Computed values

- B3 Ca4 La1 O10 (Cm, No. 8): DFT-r2SCAN shortest distance from Ca to its first shell of neighbours 2.300 Å, longest distance from Ca to its first shell of neighbours 2.747 Å
- Ca2ZnCd3Ga2Al2 (C2): DFT-r2SCAN shortest distance from Ca to its first shell of neighbours 3.234 Å, longest distance from Ca to its first shell of neighbours 3.735 Å
- Ca2 Mo1 O5 (C2, No. 5): DFT-HSE06 shortest distance from Ca to its first shell of neighbours 2.267 Å, longest distance from Ca to its first shell of neighbours 2.632 Å